Compound  System  Functional  Remark  Shortest bond length Mo-Mo [Å]  Longest bond length Mo-Mo [Å]  Bond length Mo-Ti (to the adsorbate) [Å]
bare Mo(110)  surface Mo atom (bonded to 10 Mo, and to Ti of the adsorbate; level with the adsorbate-free surface's top heavy atom; one of 2 alike) beside the adsorbed product of the step Ti(NMe2)4 → Ti(NMe2)3* + NMe2*, coverage 0.89 per nm²  r2SCAN+rVV10  the product may have lower forms  2.67  3.20  2.72